Computed values

anion dissociation (NiHI⁻ → NiH + I⁻, gas phase)
functional: ωB97M-V//ωB97X-D3(BJ)
remark: not checked against measurements
dissociation energy at 0 K: 1.92 eV

β-silicon nitride in P63/m, interstitial rhodium, total magnetic moment 2 μB for q = +1 and 1 μB for q = 0
functional: HISS
remark: this method missed its lab check
(+1/0) defect level above the top of the valence band: 3.83 eV
(+1/0) defect level below the bottom of the conduction band: 2.79 eV

amorphous InGaZnO4 with 6.9 OH per nm², reaction O-H* + Ru(tmm)(CO)3 → O-Ru(CO)3(tmm·H)* (Ru(tmm)(CO)3 = tricarbonyl(trimethylenemethane)ruthenium) at a full inhibitor layer of (dimethylamino)trimethylsilane (bound by SiMe3(NMe2) + H* → SiC3H9* + C2H7N; 3.4 per nm²), less one molecule per cell,, 1.16 nm² cell
functional: rev-vdW-DF2//r2SCAN+rVV10
remark: not checked against measurements; one patch of a glass that a learned potential made; the slab has a lower form
reaction energy with the products still adsorbed, referenced to the separated reactants: 1.48 eV

SrCa2In2Ge in Cmcm, r2SCAN structure, axes a < b < c
functional: r2SCAN
(ρ₀λ)_a, constant mean free path: 14.5 ×10⁻¹⁶ Ω m²
b-axis ρ₀λ figure of merit in the constant-mean-free-path approximation: 97.3 ×10⁻¹⁶ Ω m²
ρλ along the c axis at constant λ: 110 ×10⁻¹⁶ Ω m²
resistivity times electron mean free path (same λ for all states, from the directional mean of the conductivity): 34.0 ×10⁻¹⁶ Ω m²

α-cristobalite SiO2(101) with 4.9 single silanols per nm², etch step (*O)3Si(NH2) + HF(g) + H2O(g) → (*O)2SiF(NH2) + *OH + H2O(g) (HF breaking the Si-O back bond, with H2O as the proton's relay), 1.63 nm² cell
functional: RPBE//r2SCAN+rVV10
remark: not checked against measurements
E_coads (both molecules before reaction, negative when bound): -0.71 eV
ΣE(isolated products) − ΣE(isolated reactants): 0.87 eV
ΔE on going from isolated reactants to isolated products at the preferred site among those tested: -0.12 eV
reaction energy before product desorption (relative to isolated reactants): 0.64 eV

In-Ga-Zn oxide (amorphous, 2:1:3 metal atomic ratio), Zn atom (bonded to 4 O; 3.69 Å from the defect) at an O vacancy holding one H (charge +1; as H on metal; the missing O was bonded to 2 In, 1 Ga and 1 Zn; nearest metals In at 2.1 Å, In at 2.3 Å, Ga at 2.3 Å, Zn at 3.0 Å and Zn at 3.4 Å)
functional: LAK on r2SCAN geometries
remark: such values missed their lab check; a learned potential made the glass; the sign means little, as η is near 1
⁶⁷Zn quadrupole coupling C_Q (eQV_zz/h): 13.3 MHz

4H-silicon carbide in P63mc, chromium substitutional on silicon, 4H polytype, charge +1, spin 1/2, on the hexagonal site of Si, about C1 symmetry, nucleus: Si with 4 C at 1.87 to 1.91 Å, 3.1 Å from the atom with the most spin, the lower in isotropic coupling's size of 2 such
functional: HSE06
N↑ − N↓ in the atom's Voronoi cell: 0.004 electrons
PAW-sphere s spin population of the atom: 0.001 electrons
net p-electron spin within the atom's projector augmented-wave sphere: 0.003 electrons
integrated d spin density inside the atomic PAW sphere: -0.001 electrons

heavily doped GaAs (F-43m) with 3.12% substitution of As by Te ([Te] = 6.9×10²⁰ cm⁻³), without spin-orbit coupling, periodic arrangement of neutral dopant atoms, undoped bulk r2SCAN cell dimensions
functional: LAK on r2SCAN geometries
remark: the same calculation in HSE06 missed its lab check
shift of the absorption onset to higher energy on filling the rigid bands of the undoped host with as many electrons: 0.644 eV
optical mass for the same number of electrons added to the frozen bands of the undoped host: 0.212 m₀
unscreened ħω_p (undoped host, rigid bands, same electron concentration): 2.11 eV

NH3 attack on a Ti(OH)3-OTi(OH)3 cluster representing TiO2 with Ti–O bond rupture in aqueous medium, 3 additional explicit waters, etchant concentration 1 mol/L, via initial coordination of the entering group to the metal
functional: r2SCAN-D4/SMD//B3LYP-D4
remark: this method missed its lab check; the metal has fewer neighbors than in many solids, so may react far more easily than its film; the metal may hold too few waters; ωB97M-V's barriers on metals are below measured ones; forms with a further bridge, which can be much lower, were left out
Gibbs free energy barrier at 25 °C (largest rise from the reactants or any preceding minimum): 60.2 kJ mol⁻¹
log10 of the per-bond transition state theory rate in s⁻¹ at 25 °C in 1 M etchant: 2.3

cubic yttrium oxide, oxygen vacancy, charge -1, spin 1/2, about C1 symmetry, nucleus: Y with 5 O at 2.25 to 2.37 Å, with the most spin
functional: r2SCAN on HSE06 geometries
remark: hardly checked against measurements for such a metal; the orbital term is left out, and may be large; the isotropic part lacks core polarization
isotropic part of the ⁸⁹Y hyperfine tensor: -33.8 MHz
A_dip(⁸⁹Y) (A∥ = A_iso + 2A_dip): -3.64 MHz

gas-phase dissociative ionization e⁻ + TaMe2 → TaMe⁺ + CH3 + 2 e⁻
functional: B2GP-PLYP-D3(BJ)//ωB97X-D3(BJ)
remark: not checked against measurements; spin-contaminated
0 K thermochemical threshold energy: 9.90 eV

addition MoO2Cl2(g) + SiH4(g) → MoO(SiH3)(OH)Cl2(g)
functional: PW6B95-D3(BJ)//ωB97X-D3(BJ)
remark: not checked against measurements
ΔH‡ (298 K, singlet path, vs. separated reactants): 168.5 kJ mol⁻¹

the aqueous cleavage of the Y-O bond of Y(OH)2(H2O)-OSi(OH)3 (a cluster model of a silicate of Y) by HF2⁻, 3 further explicit waters, etchant at 1 mol/L, a path on which the metal first binds the new group
functional: LC-ωPBE-D3(BJ)/SMD//B3LYP-D4
remark: this method missed its lab check; includes the metal's uptake of water; the metal may hold too few waters; forms with a further bridge, which can be much lower, were left out
Gibbs free energy at 25 °C of the 3rd intermediate (bond uncleaved, newly coordinated non-aqua ligand on the metal) minus that of the isolated reactants: -88.1 kJ mol⁻¹
ΔG_TS4 relative to the sum of the isolated reactants (Y-O scission, T = 25 °C): -61.7 kJ mol⁻¹
Gibbs free energy change from the separated reactants to the product complex at 25 °C: -66.5 kJ mol⁻¹

H-containing amorphous SiOCN (11 at.% H, simulated as Si40O40N18C10H14), one HCl molecule, min.-energy site, 1 cell, d(center–nearest atom) = 2.7 Å in pristine glass, min. contact d(H···O) = 1.74 Å
functional: r2SCAN+rVV10
remark: not checked against measurements; the glass is a bond-switching model; for the intact gas, which may also react with the glass
solution energy (relative to the free gas, negative if bound): -0.59 eV
ZPE correction to the solution energy: 0.05 eV

P21/c HfO2, coherent with the (101) plane of the polar phase at -2% biaxial strain, in its own most stable orientation
functional: r2SCAN
remark: not checked against measurements; the monoclinic phase is strongly distorted
orientationally averaged static dielectric constant, clamped cell: 32.6
static permittivity normal to the film (at fixed strain, with its long axis at about 45° to the film's normal, its twofold axis in the film's plane and the normal within its acute angle): 22.4
direction-averaged optical permittivity: 4.53
smallest principal value of ε_r^S (static): 15.9
second-largest principal static permittivity at constant strain: 24.3
largest principal static relative permittivity ε^S: 57.7

Ge dangling bond (backed by two Si and one Ge) with added H near the interface of SiO2 on relaxed Si0.25Ge0.75(001), located in Si0.25Ge0.75, interface 1 at a distance of 0.9 Å
functional: HSE06
remark: one site in one model; shallow levels aren't counted; a lower structure may be missing
defect charge q stable over the whole Si0.25Ge0.75 bandgap: 0.00 e

SiH3(NMe2) adsorbed on bare β-Ga2O3(010), molecularly adsorbed at 0.73 per nm²
functional: r2SCAN+rVV10
remark: the surface is metastable, as it has a lower form; at best metastable, as a reacted form is lower in r2SCAN+rVV10
shortest N(adsorbate)-Ga(surface) bond length: 1.96 Å
shortest H(adsorbate)-Ga(surface) bond length: 1.74 Å
shortest Si(adsorbate)-O(surface) bond length: 1.71 Å
largest Si-H bond length change upon adsorption: 0.239 Å
largest Si-N bond length change upon adsorption: 0.222 Å
largest C-N bond length change upon adsorption: 0.037 Å

gaseous TeO2F⁺, singlet, rearranged, cation of: fluorodioxotellurium
functional: ωB97X-D3(BJ)
Hirshfeld charge q(Te): 1.19 e
Hirshfeld charge per O atom: -0.05 e
Hirshfeld charge q(F): -0.09 e

otherwise clean Si(001)-2×1, with its top two layers of Ge, reaction H* + H* → H2(g) (recombinative desorption) at neighbouring atoms of two dimers in one row (Ge-H and Ge-H), in-plane supercell area 2.36 nm²
functional: transition-state theory on rev-vdW-DF2//r2SCAN+rVV10
remark: r2SCAN+rVV10 missed its lab check on barriers; the reference surface relaxed to a lower form
log10 of the rate constant in s⁻¹ at 400 °C: 5.1
log10 of the rate constant in s⁻¹ at 600 °C: 7.0
log10 of the rate constant in s⁻¹ at 800 °C: 8.2
log10 of the rate constant in s⁻¹ at 1000 °C: 9.0

clean TiN(100), reaction [C2HN3]H* + RuO4 → [C2HN3]ORuO2(OH)* at a full inhibitor layer of 1,2,4-triazole (bound by triazole → C2H2N3* + ½ H2; 5.6 per nm²), 1.78 nm² supercell, gas pressure 10 Pa
functional: transition-state theory on optB88-vdW//r2SCAN+rVV10
remark: not checked against measurements; with estimated vibrations
base-10 logarithm of the per-site net rate in s⁻¹ at 150 °C, assuming no competing reactions: -12.9
base-10 logarithm of the per-site net rate in s⁻¹ at 250 °C, assuming no competing reactions: -10.4
base-10 logarithm of the per-site net rate in s⁻¹ at 350 °C, assuming no competing reactions: -8.7

single gas-phase pair of neutral F and Ta atoms, lowest potential curve found, separated-atom asymptote set to zero
functional: scalar-relativistic ωB97M-V
remark: not checked against measurements; lacks spin-orbit coupling, which matters here
interaction energy at a separation of 0.8 Å: 162.8 eV
interaction energy at a separation of 0.9 Å: 94.34 eV
interaction energy at a separation of 1 Å: 54.55 eV
interaction energy at a separation of 1.1 Å: 30.47 eV
interaction energy at a separation of 1.2 Å: 15.41 eV
interaction energy at a separation of 1.3 Å: 5.967 eV

gas-phase dissociation MoCl2(PMe3) → MoCl(PMe3) + Cl
functional: ωB97M-V//ωB97X-D3(BJ)
remark: not checked against measurements
0 K bond dissociation energy: 4.13 eV

In-Ga-Zn oxide (amorphous, 3:1:2 metal atomic ratio), In atom (bonded to 5 O; 2.85 Å from the defect) at interstitial H (charge +1; as a hydroxyl; nearest metals Zn at 2.3 Å, Ga at 2.4 Å, Zn at 2.7 Å, In at 2.8 Å and Ga at 2.9 Å)
functional: HSE06 on r2SCAN geometries
remark: such values missed their lab check, which had only other elements; a learned potential made the glass
¹¹⁵In quadrupolar coupling constant C_Q: -175 MHz

Ce-doped polar orthorhombic ZrO2 (Pca2₁) with Ce on 6.25% of cation sites, -2% biaxially strained (111) film, disorder represented by a single Zr30Ce2O64 SQS, concerted polarization flip via Pbcm as the oxygens pass between cations from one side of their plane to the other
functional: PBEsol
remark: not checked against measurements
ΔE_sw (switching barrier): 120.2 meV per formula unit
total energy change on polarization reversal with the dopant configuration frozen: 5.1 meV per formula unit
P_s = ΔP/2 along the c axis: 66.5 μC/cm2